Calculations on rutile stannic oxide (biaxial ε∥ = -0.75%, (100) plane) with HSE yield a lowest optical phonon at the zone centre (negative if imaginary) of 125.7 cm⁻¹.